Within rVV10, Ga substituting for Zn in ZnN2F2 (C2/m) (substitution level 1/7) (remark: doubtful: the cell isn't fully relaxed) is found to have a substitution energy of 1.19 eV.

Sn substituting for In (site 1 of 2) in In2Al4N3P3 (P1) (1 in 4) was studied in LDA (remark: doubtful: it includes the strain energy of another functional's geometry), where its substitution energy equals 0.56 eV.

Hf substituting for Nb (15-fold site) in Nb4Cu3 (Cmmm) (substitution level 1/16) was studied in GGA-PBEsol, where its substitution energy equals -0.37 eV.

Within OFR2, Pd substituting for Hg in β-HgS (F-43m) (substitution level 1/16) (remark: doubtful: it includes the strain energy of another functional's geometry) is found to have a substitution energy of 1.04 eV.

Within PET-MAD-S 1.6 (machine-learned potential), In substituting for Mg in MgLa2CBi (P4/mmm) (substitution level 1/6) is found to have a substitution energy of 0.60 eV.

Na substituting for Rb in alpha-RbN3 (I4/mcm) (substitution level 1/8) was studied in PET-OMAD-S (machine-learned potential), where its substitution energy equals 0.61 eV.

As substituting for P (9-fold site) in Mn3Ru3ZnP4 (P-6m2) (substitution level 1/12) was studied in r²SCAN, where its substitution energy equals 0.99 eV.

Within HSE, Hg substituting for Zn in Ti5ZnGa2 (C2/m) (1 in 4) is found to have a substitution energy of 0.05 eV.

La substituting for Y in BaYSe2F (P4/mmm) (substitution level 1/8) was studied in GGA-PBEsol, where its substitution energy equals 0.52 eV.

Fe substituting for Ni in MnRh4NiGa2 (P4/mmm) (substitution level 1/4) was studied in GGA-PBEsol, where its substitution energy equals -0.46 eV.

Within r²SCAN+D3(BJ), P substituting for O (site 2 of 3) in SO3 (P2_1/c) (substitution level 1/24) (remark: doubtful: the cells may differ in a second way, such as a distortion that only some of them made, so their differences needn't come from the stated change) is found to have a substitution energy of 4.76 eV.

Within optB88-vdW, Si substituting for Cu in stannite Cu2ZnGeS4 (I-42m) (1 in 10) (remark: doubtful: it includes the strain energy of another functional's geometry) is found to have a substitution energy of 1.73 eV.

Ge substituting for Al (site 1 of 2) in Ga3Al2BAs6 (P3m1) (substitution level 1/6) was studied in HSE (remark: doubtful: it includes the strain energy of another functional's geometry), where its substitution energy equals 2.11 eV.

Zn substituting for Mg in MgNbGa2 (P4/mmm) (substitution level 1/8) was studied in SOGGA (remark: doubtful: it includes the strain energy of another functional's geometry), where its substitution energy equals -0.18 eV.

Within r²SCAN, Cd substituting for In in InSnBr3 (R3c) (substitution level 1/6) (remark: doubtful: it includes the strain energy of another functional's geometry) is found to have a substitution energy of 1.42 eV.

Within LDA, Y substituting for Hf in half-Heusler HfRhAs (F-43m) (substitution level 1/8) is found to have a substitution energy of 0.18 eV.